First-principles data

| compound | system | method | remark | lower bound on log₁₀(r_Cu,ox/r_SiO2) for oxidized Cu at 150 °C | lower bound on log₁₀(r_Cu,ox/r_SiO2) for oxidized Cu at 250 °C | lower bound on log₁₀(r_Cu,ox/r_SiO2) for oxidized Cu at 350 °C | upper limit of the base-10 logarithm of the uptake rate on oxidised copper relative to SiO2 at 150 °C | upper limit of the base-10 logarithm of the uptake rate on oxidised copper relative to SiO2 at 250 °C | upper limit of the base-10 logarithm of the uptake rate on oxidised copper relative to SiO2 at 350 °C |
|---|---|---|---|---|---|---|---|---|---|
| Cu with native oxide, represented by Cu2O(100) bearing 5.6 bridging OH/nm², compared to a-SiO2 bearing 4.1 OH/nm² | initial uptake of tricarbonyl(trimethylenemethane)ruthenium after the inhibitor ethanol (100 Pa; a layer with a one-molecule gap in each cell wherever it stays), partial pressure of the precursor: 10 Pa | transition-state theory on r²SCAN+rVV10 (no better than guessing on published processes) | this method missed its lab check on sticking probabilities; first steps on ideal surfaces, not a film's selectivity; one patch of a glass that a learned potential made; the limits are for a further step that takes 1 s or no time; the reference surface relaxed to a lower form; the slab has a lower form; this approach missed its lab check on selectivity; uptake on oxidised Cu may be too low | -18.2 | -14.7 | -12.2 | -12.7 | -8.6 | -5.0 |